* W/o-Hf0.5Zr0.5O2/W stack in short circuit ((001)-oriented Pca2_1 film, (110)-oriented metal), 8-cation-layer film, cation-ordered, strained bcc W electrodes matching the film, abrupt single domain, cubic fluorite taken as zero polarization, Pt in place of W in the top electrode's first plane: RPBE on r2SCAN+rVV10 geometries (remark: not checked against measurements; an electrode reconstructed) difference in average electron barrier height of the two interfaces (polarization up minus down) 0.27 eV, excess energy of the P↑ state over the P↓ state -0.64 J m-2
* zero-bias junction of FE Hf0.5Zr0.5O2(001) (Pca2_1) with Ti-terminated TiN(111) on both sides, 8 cation planes thick, ordered alloy, rock-salt TiN strained to fit the film, single domain, polarization counted from cubic fluorite, with Ga in place of all the outermost cations and 1/2 O removed for each outermost cation at its top interface: r2SCAN+rVV10 (remark: not checked against measurements; an interface reacted) difference in average electron barrier height of the two interfaces (polarization up minus down) 0.03 eV, excess energy of the P↑ state over the P↓ state -0.89 J m-2, top-electrode voltage that equalises the energies of the two polarisation states (to first order) 0.96 V
* short-circuited TiN(111)/wz-Al0.67Sc0.33N(0001)/TiN(111) heterostructure with each electrode terminated by its Ti plane, 8 cation planes thick, ordered alloy with zigzag chains of the rarer cation, rock-salt TiN strained to fit the film, abrupt single-domain model, with Ru in place of the metal of the electrode's first plane at its top interface: TASK on r2SCAN+rVV10 geometries (remark: not checked against measurements; the electrode is strained by up to 5.6%; an electrode reconstructed) difference in average electron barrier height of the two interfaces (polarization up minus down) -0.55 eV
* zero-bias junction of FE Hf0.5Zr0.5O2(001) (Pca2_1) with O-terminated RuO2(100) on both sides, 8 cation planes thick, ordered alloy, rutile RuO2 strained to fit the film, abrupt single-domain model, polarization counted from cubic fluorite, with 1/2 O removed and 1/2 F added for each outermost cation at its top interface: RPBE on r2SCAN+rVV10 geometries (remark: not checked against measurements; an electrode reconstructed; sensitive to spin) difference in average electron barrier height of the two interfaces (polarization up minus down) 0.30 eV
* parallel-plate capacitor of wurtzite-type Al0.67Sc0.33N(0001) with both Mo(110) plates grounded, 8 cation planes thick, ordered alloy with zigzag chains of the rarer cation, bcc Mo strained to fit the film, abrupt single-domain model, with Al in place of all the outermost cations at its top interface: PBEsol on r2SCAN+rVV10 geometries (remark: not checked against measurements) difference in average electron barrier height of the two interfaces (polarization up minus down) -0.07 eV, excess energy of the P↑ state over the P↓ state 0.03 J m-2
* Ru/o-ZrO2/Ru stack in short circuit ((111)-oriented Pca2_1 film, (0001)-oriented metal), 6 cation planes thick, hcp Ru strained to fit the film, abrupt single-domain model, polarization counted from cubic fluorite, with 1 O removed for each outermost cation at its top interface: r2SCAN+rVV10 (remark: not checked against measurements) difference in average electron barrier height of the two interfaces (polarization up minus down) -0.26 eV, excess energy of the P↑ state over the P↓ state 0.27 J m-2, top-electrode voltage that equalises the energies of the two polarisation states (to first order) -0.42 V
* Pca2_1 Hf0.5Zr0.5O2(111) ferroelectric capacitor with Rh(111) electrodes under short-circuit boundary conditions, 6 cation planes thick, ordered alloy, fcc Rh strained to fit the film, abrupt single-domain model, polarization counted from cubic fluorite, with 1 O removed for each outermost cation at its top interface: RPBE on r2SCAN+rVV10 geometries (remark: not checked against measurements) difference in average electron barrier height of the two interfaces (polarization up minus down) -0.22 eV, excess energy of the P↑ state over the P↓ state 0.29 J m-2
* a shorted capacitor of polar (Pca21) ZrO2 (001) between W(110) electrodes, 8 cation planes thick, bcc W strained to fit the film, abrupt single-domain model, polarization counted from cubic fluorite, with 1/2 O removed and 1/2 N added for each outermost cation at its top interface: PBEsol on r2SCAN+rVV10 geometries (remark: not checked against measurements) difference in average electron barrier height of the two interfaces (polarization up minus down) -0.21 eV, excess energy of the P↑ state over the P↓ state -0.01 J m-2
* a shorted capacitor of polar (Pca21) Hf0.5Zr0.5O2 (001) between RuAl(110) electrodes, 8 cation planes thick, ordered alloy, CsCl-type RuAl strained to fit the film, abrupt single-domain model, polarization counted from cubic fluorite, with 1/2 O removed for each outermost cation at its top interface: TASK on r2SCAN+rVV10 geometries (remark: not checked against measurements) difference in average electron barrier height of the two interfaces (polarization up minus down) 0.06 eV
* a shorted capacitor of wurtzite Al0.67Sc0.33N (0001) between W(110) electrodes, 8 cation planes thick, ordered alloy with zigzag chains of the rarer cation, bcc W strained to fit the film, abrupt single-domain model, with 2/3 N added for each outermost cation at its top interface: LDA on r2SCAN+rVV10 geometries (remark: not checked against measurements; an electrode reconstructed) difference in average electron barrier height of the two interfaces (polarization up minus down) -0.16 eV, excess energy of the P↑ state over the P↓ state -1.64 J m-2
* W/o-HfO2/W stack in short circuit ((001)-oriented Pca2_1 film, (110)-oriented metal), 8 cation planes thick, bcc W strained to fit the film, abrupt single-domain model, polarization counted from cubic fluorite, with 1/2 O added and 1/2 H added for each outermost cation at its top interface: LDA on r2SCAN+rVV10 geometries (remark: not checked against measurements) difference in average electron barrier height of the two interfaces (polarization up minus down) -0.22 eV, excess energy of the P↑ state over the P↓ state 0.03 J m-2
* a shorted capacitor of wurtzite AlN (0001) between Pt(111) electrodes, 8 cation planes thick, fcc Pt strained to fit the film, abrupt single-domain model, with 1 N added for each outermost cation at its top interface: TASK on r2SCAN+rVV10 geometries (remark: not checked against measurements; an electrode reconstructed) difference in average electron barrier height of the two interfaces (polarization up minus down) -1.00 eV